First-principles data

With r2SCAN, we obtain for lithium yttrium nickel germanide (LiYNi<sub>2</sub>Ge<sub>2</sub>) (space group P-3m1) a magnetic moment per atom of 0.00 μB per atom.
Calculations on Mg2HgCdS4 (space group Pmn21) with r²SCAN+rVV10 yield a magnetic moment per atom of 0.00 μB per atom.